DFT results

Ba2Zr2O5 (space group P4/mmm), substitutional strontium impurity at the barium site (8-fold site), 1 in every 8 substituted by HSE (remark: doubtful: the k-points may have missed a band edge, or a crossing of bands) → computed HOMO-LUMO gap 0.147 eV
α-GeSe (space group Pnma), substitutional rhenium impurity at the germanium site, 1 in every 16 substituted by DFT-LDA → computed HOMO-LUMO gap 0.000 eV
Rb2Cd5As4 (space group Cmcm) by r²SCAN → computed HOMO-LUMO gap 0.152 eV
BeY3CrS7 (space group P63), neutral copper interstitial defect, 24-atom supercell by rVV10 (remark: not the ground state; doubtful: the moment doesn't fit the electron count, so bands are partly filled on this k-mesh) → computed HOMO-LUMO gap 0.000 eV